Calculated properties

orthorhombic Sc₆O in Pnma, orthorhombic; DFT-r2SCAN; relative change in magnetic moment per unit volumetric strain, (dM/M)/(dV/V): 0.85; bulk modulus: 71.4 GPa